Computed values

Cu2TlSe2 [I4/mmm], S substituting for Se, 25% S
functional: PBEsol
density of states within about 0.4 eV of the Fermi level: 0.479 states/eV per atom

TiHfCN [R3m]
functional: PBEsol
lattice constant a: 3.123 Å
lattice constant c: 15.26 Å

zinc-blende ZnSe [F-43m], (110) surface, 4.0 Å film
functional: PBEsol
mean distance to the nearest neighbour: 2.364 Å
distance between the film's outermost nuclei: 2.386 Å
shortest distance between two atoms: 2.364 Å

monoclinic SiO₂ [Cc], (010) surface, 8.8 Å film
functional: PBE
electron affinity: 4.99 eV
measured: SiO2 (phase not stated): electron affinity 0.9 eV

monoclinic Ti₂ZrHfSi₈ [Cm], Sb at the Si position (Sb_Si) (site 5 of 6), 1 in 16
functional: PBE
density of states within about 0.4 eV of the Fermi level: 0.349 states/eV per atom

tetragonal NiLaBP [P4/nmm], (100) surface, 8.1 Å film
functional: r2SCAN
density of states within about 0.2 eV of the Fermi level: 0.371 states/eV per atom

tetragonal NiCoHfSi₂ [I-4m2], (100) surface, 5.5 Å film
functional: PBE
net moment: 0.04 μB per atom

moncheite (PtTe₂), neutral Te vacancy (V_Te), 27-atom cell
functional: PBE+D3(BJ)
mean outward shift of the defect site's first shell of neighbours: 0.108 Å
largest shift of a host atom: 0.226 Å

tetragonal IrZr₂ [I4/mcm], (101) surface, 4.3 Å film
functional: optB88-vdW
work function: 3.23 eV

trigonal Se [P3221], Cl substituting for Se, 1 in 27
functional: PBE+D3(BJ)
substitution energy: 0.27 eV

monoclinic Ca₄PAsI₂ [C2/m]
functional: LDA
remark: doubtful: it includes the strain energy of another functional's geometry
energy of formation: -1.69 eV per atom

triclinic ScLu₃Gd₄O₁₂ [P-1]
functional: PBE
net moment: 1.40 μB per atom